{"formula": "Mn3ZnS2Te2", "sg": "Pm", "xc": "hybrid DFT (HSE06)", "calculated bandgap energy [eV]": 2.16}
{"formula": "W3Cr", "sg": "Pm-3n", "xc": "PET-OMAD-S (machine-learned potential)", "remark": "without LO-TO splitting", "highest phonon wavenumber at q = 0 (without LO–TO splitting) [cm^-1]": 266}
{"formula": "rock-salt ZrS", "sg": "Fm-3m", "xc": "DFT (LDA)", "density of states within about 0.2 eV of the Fermi energy [states/eV per atom]": 0.695, "average band velocity magnitude at E_F [10⁵ m/s]": 7.968}
{"formula": "Rb2NbSeBr3F2", "sg": "Fmm2", "xc": "r2SCAN+D3(BJ)-ATM", "remark": "doubtful: it includes the strain energy of another functional's geometry", "heat of formation [eV/atom]": -2.13}
{"formula": "KBeAs", "sg": "P-6m2", "xc": "hybrid DFT (HSE06)", "remark": "doubtful", "conduction-band effective mass [mₑ]": 0.46}
{"formula": "SrMgAu2Si2", "sg": "P-3m1", "xc": "DFT (r2SCAN)", "density of states within about 0.2 eV of the Fermi energy [states/eV per atom]": 0.350}
{"formula": "NiAl", "sg": "P213", "xc": "HISS", "density of states within about 0.2 eV of the Fermi energy [states/eV per atom]": 0.227}
{"formula": "In2Al2PAs3", "sg": "P-4m2", "case": "(110)-plane biaxial strain: -1%", "xc": "hybrid DFT (HSE06)", "a-axis length [Å]": 4.128, "c [Å]": 11.57, "crystallographic density D_x [g/cm^3]": 4.542, "mean nearest-neighbour distance [Å]": 2.494, "smallest first-neighbour distance of phosphorus [Å]": 2.539, "maximum distance from P to its first-shell neighbors [Å]": 2.539}
{"formula": "LiCdP", "sg": "F-43m", "case": "in the unit cell of LiCdAs", "xc": "DFT-PBEsol", "mean nearest-neighbour distance [Å]": 2.702, "mean distance d_avg of the 8 nearest atoms from the P site [Å]": 2.702}
{"formula": "NiSnO3", "sg": "R-3", "case": "-2.25% uniaxial strain along [11-20]", "xc": "PET-OMat-S (machine-learned potential)", "volume [Å^3/atom]": 11.4}
{"formula": "Zr2VSi2Ge", "sg": "Cmmm", "xc": "hybrid DFT (HSE06)", "net spin moment [μB/atom]": 0.16}
{"formula": "ZrGa2", "sg": "P6/mmm", "case": "shear strain of +4.5% between the [0001] and [11-20] directions", "xc": "r2SCAN+SOC", "calculated bandgap energy [eV]": 0.00}